Simulation summary

ordered CdS0.5Se0.5 [P3m1, trigonal] by DFT (PBE) -> formation energy from the elements -0.62 eV/atom
BAs [P3m1, trigonal], atomically thin sheet, 1-layer by DFT-LDA -> ionization potential (IP) 5.05 eV
Ni3Fe, (111) film, about 8 Å thick, with Co for the outermost Ni by r2SCAN meta-GGA -> vacuum work function 5.09 eV
Mn2P2As3Br3 [P31m, trigonal] by vdW-DF-cx -> net spin moment 0.87 μ_B/atom
ordered Al1.5In0.5S3 [R3, rhombohedral] by DFT (PBEsol) -> harmonic mean of the directional hole effective masses 0.653 mₑ, polycrystalline shear modulus in the Voigt-Reuss-Hill approximation 45.73 GPa, Young's modulus E in the Hill approximation 118.4 GPa, max. Γ phonon freq. (computed cell) 389.4 cm-1, energy of mixing ΔE_mix (reference states: Al2S3 and In2S3, both in space group R-3c) 14.87 meV/atom, ν (Hill average) 0.294
ordered Mg0.5Zn0.5O, (010)-oriented film, film thickness ca. 11 Å, Miller–Bravais indices {10-10} in the underlying hexagonal lattice by DFT (PBEsol) -> EA 3.49 eV
HfTi2NbSi8 [Pm, monoclinic], V_Si^0 center (site 7 of 8), calculated in a cell of 24 atoms by DFT (PBEsol) -> D(E) averaged from about 0.4 eV below to about 0.4 eV above E_F 0.318 states/eV per atom
MnP-type NiSi (100), 10.3 Å thick film by DFT-LDA (remark: doubtful: it includes the strain energy of another functional's geometry) -> surface energy per unit area 2.57 J m-2